- Hf(OH)3-OHf(OH)3 + NH2OH(aq) (Hf–O cleavage, attack via the etchant's O, HfO2 cluster model), pathway with the entering group first bound to the metal, at 1 M etchant with 3 more explicit waters: PBE0-D3(BJ)/SMD//B3LYP-D4 (remark: this method missed its lab check; the metal has fewer neighbors than in many solids, so may react far more easily than its film; the metal may hold too few waters; ωB97M-V's barriers on metals are below measured ones; forms with a further bridge, which can be much lower, were left out) Gibbs free energy of activation ΔG‡ at 25 °C for the greatest climb from the reactants or any previously reached minimum (whether or not on the path) 59.9 kJ mol⁻¹, log10 of the Eyring rate constant per bond (s⁻¹) at 25 °C and 1 M etchant 2.3
- substrate-free Hf0.5Zr0.5O2 film with a thickness of 12 cation layers, cut parallel to the (001) plane of the polar Pca21 crystal, polar axis [001], Hf planes alternating with Zr planes, 1×2 cell, 1 × (O²⁻ adsorbed on the + face, O²⁻ removed from the − face) per 53 Å² cell: r²SCAN+rVV10 (remark: not checked against measurements) polar displacement at the film center normalized to the bulk value (along the bulk polar direction) 108 %, magnitude of the lateral cation–anion polar displacement at the film's mid-thickness 0.003 Å, polar displacement of cations relative to anions at the film center, toward the positive surface 0.314 Å
- amorphous InGaZnO_x (In/Ga/Zn molar ratio 3/1/2), O atom (of a hydroxyl; neighbours Zn at 1.94 Å (which has 4 O), In at 2.23 Å (6 O), Ga at 2.33 Å (5 O); H at 0.980 Å; 0.98 Å from the defect) at interstitial H (charge -1; as a hydroxyl; nearest metals Zn at 2.5 Å, Ga at 2.9 Å, In at 2.9 Å, Ga at 2.9 Å and In at 3.0 Å): r²SCAN ΔSCF (remark: a learned potential made the glass; it may ionize in a larger cell; metals trap two of the electrons, and in HSE06 such forms are almost never as stable as charge +1; without the cell's charged background, about 0.2 eV higher per unit of positive charge) core-electron binding energy shift ΔCEBE of O 1s from the O mean in the defect-free film 1.61 eV
- Ga-Zn-O in the amorphous phase (Ga:Zn at. ratio 5:1), O atom (bonded to 3 Ga and 1 Zn at 1.87 to 2.14 Å), defect-free, melt-quenched sample 1: r²SCAN with semicore states (remark: such values missed their lab check; a learned potential made the glass) nuclear quadrupole coupling constant C_Q of ¹⁷O 1.84 MHz
- the gas-phase dissociative electron attachment e⁻ + InEt2Cl → InEt2⁻ + Cl: CCSD(T)//ωB97X-D3(BJ) (remark: not checked against measurements) thermodynamic threshold energy at 0 K 3.00 eV
- amorphous phase of InGaZnO4 (3 K/ps quench), Zn atom (bonded to 4 O; 2.74 Å from the defect) at an O vacancy (charge +2; the missing O was bonded to 1 In, 1 Ga and 1 Zn; nearest metals Ga at 2.2 Å, In at 2.3 Å, Zn at 2.3 Å, Zn at 2.7 Å and Zn at 3.2 Å): LAK on r²SCAN geometries (remark: such values missed their lab check; a learned potential made the glass) C_Q(⁶⁷Zn) 25.7 MHz
- a single Mo adatom on Ru(0001) with Zr in a quarter of its top layer: r²SCAN+rVV10 (remark: not checked against measurements; the added element's arrangement is assumed) activation energy for adatom hopping along the easiest direction 2.128 eV
- initially bare rutile TiO2(110), after replacing 3.5 O per nm² by 2 F each, 1.15 nm² cell: r²SCAN+rVV10 (remark: sensitive to the slab's thickness) highest occupied state of the slab's upper half relative to the vacuum level -8.62 eV, conduction band minimum of the slab's upper half relative to vacuum -6.20 eV
- the reaction cyclo[C(CH2)CHCHCHCH]* + O* → cyclo[C(CH)CHCHCHCH]* + OH* on Rh(211): rev-vdW-DF2 C-H bond length in the transition state (breaking bond) 1.62 Å, hydrogen-oxygen distance in the activated complex (bond being formed) 1.10 Å, modulus of the imaginary harmonic frequency of the transition structure on a rigid slab 643 1/cm, net charge on the adsorbate at the saddle point (Bader partitioning) -0.84 e, ZPE correction to the forward barrier -0.17 eV
- gaseous Si(CH2Ph)(OMe)3, name: (benzyl)trimethoxysilane: PBE0-D3(BJ)//ωB97X-D3(BJ) (remark: not checked against measurements) vertical ionization energy 8.37 eV, IE_ad 7.85 eV
- wet-etch step in which HF and H3O⁺ in water jointly break the In-O bond of the In2O3 cluster model In(OH)F(H2O)-OIn(OH)2(H2O), pathway via initial coordination of the entering group to the metal, an alternative to the lowest one located, 3 additional explicit waters, preassembled etchant at 1 mol/L: LC-ωPBE-D3(BJ)/SMD//B3LYP-D4 (remark: this method missed its lab check; the metal has fewer neighbors than in many solids, so may react far more easily than its film; the metal may hold too few waters; ωB97M-V's barriers on metals are below measured ones; forms with a further bridge, which can be much lower, were left out) Gibbs energy of activation at 25 °C taken as the largest increase from the reactants or any preceding minimum 42.5 kJ mol⁻¹
- H-passivated Si(100)-2×1 with each dimer atom bonded to one H, reaction Si-H* + HfCpCl3 → Si-Cl* + HfH(C5H5)Cl2 (HfCpCl3 = trichloro(cyclopentadienyl)hafnium), 1.18 nm² surface unit cell: optB88-vdW//r²SCAN+rVV10 (remark: r2SCAN+rVV10 missed its lab check on barriers) barrier height measured from the adsorbed state 1.18 eV, saddle-point energy relative to the isolated reactants 0.55 eV
- P21/c-phase Hf0.5Zr0.5O2 doped with scandium (6.25% of cations), with oxygen vacancies on 1.56% of oxygen sites for charge compensation and on another 3.12% without compensation, fully relaxed, single Hf15Zr15Sc2O61 SQS: HSE06 (remark: not checked against measurements) mean strain-clamped static permittivity, electronic plus ionic 17.8, ε_∞ (mean) 4.63, lowest eigenvalue of the clamped static dielectric tensor 15.3, ε_2^S (static, ε_1^S ≤ ε_2^S ≤ ε_3^S, principal values) 18.3, largest principal static ε_r at constant strain 19.8
- orthorhombic Pca2_1 Hf0.5Zr0.5O2 with Al and Y on 6.25% and 6.25% of the cation sites and compensating V_O on 3.12% of the O sites, zero stress, single Hf14Zr14Al2Y2O62 SQS, single domain, axis 1 ∥ long axis, axis 3 ∥ P (fluorite reference): r²SCAN+rVV10 (remark: not checked against measurements) elastic stiffness C44 58 GPa, elastic stiffness C55 56 GPa, elastic stiffness C66 94 GPa
- amorphous InGaZnO_x (In/Ga/Zn molar ratio 3/1/1), Ga atom (bonded to 4 O; 3.11 Å from the defect) at an O vacancy (charge +2; the missing O was bonded to 2 In and 2 Zn; nearest metals Zn at 2.2 Å, Zn at 2.7 Å, In at 2.9 Å, Ga at 3.1 Å and Ga at 3.1 Å): r2SCAN (remark: not checked against measurements; a learned potential made the glass; without the cell's charged background, about 0.2 eV higher per unit of positive charge; with the core hole its sign may differ) initial-state Ga 1s core-level binding energy shift relative to the Ga average in the defect-free film 0.05 eV, initial-state chemical shift of the Ga 1s XPS binding energy from the same atom's defect-free value 0.04 eV
- bare Mo(110) slab, Mo atom (in C10H24MoN3; bonded to 3 N, and to 2 Mo of the surface) of reacted Mo(NtBu)2(NMe2)2 (split into C10H24MoN3 (on Mo) and C2H6N (on Mo)), at a coverage of 0.65/nm²: r²SCAN ΔSCF on r²SCAN+rVV10 geometries (remark: not checked against measurements; other products may be lower; less sure for a transition metal in a compound) core-level Mo 3d5/2 binding-energy shift (relative to Mo bonded to 4 N in gaseous Mo(NtBu)2(NMe2)2, after adding the adsorbate-free surface's work function) -2.19 eV, initial-state part of the Mo 3d5/2 shift (relative to Mo bonded to 4 N in gaseous Mo(NtBu)2(NMe2)2, after adding the adsorbate-free surface's work function) 0.67 eV, final-state (screening) part of the Mo 3d5/2 shift (relative to Mo bonded to 4 N in gaseous Mo(NtBu)2(NMe2)2, after adding the adsorbate-free surface's work function) -2.86 eV